Calculated properties

Q: What does r²SCAN on r²SCAN+rVV10 geometries give for intact adsorbed ZnEt2 on NH₂- and NH-covered beta-phase Si₃N₄(101̄0) (4.5 and 4.5 per nm², respectively) (at a coverage of 0.76/nm²)?
A: The vacuum level with the adsorbate relative to that of the adsorbate-free surface is 0.20 eV.

Task: estimate the r²SCAN on r²SCAN+rVV10 geometries result for intact adsorbed Ti(OiPr)4 on amorphous Al₂O₃ bearing 7.2 OH groups per square nanometer (at a coverage of 0.45/nm²) (remark: one small patch, and a learned potential made the glass; the surface is metastable, as it has a lower form; a bond of the surface opens).
Answer: vacuum level with the adsorbate relative to that of the adsorbate-free surface -0.65 eV

Task: estimate the r²SCAN on r²SCAN+rVV10 geometries result for intact adsorbed NMe3 on bare m-ZrO₂(1̄11) surface (at a coverage of 0.75/nm²).
Answer: vacuum level with the adsorbate relative to that of the adsorbate-free surface -0.68 eV

Q: What does r²SCAN on r²SCAN+rVV10 geometries give for intact adsorbed SiH2I2 on clean GaN(101̄0) slab (at a coverage of 1.01/nm²) (remark: at best metastable, as a reacted form is lower)?
A: The vacuum level with the adsorbate relative to that of the adsorbate-free surface is -1.05 eV.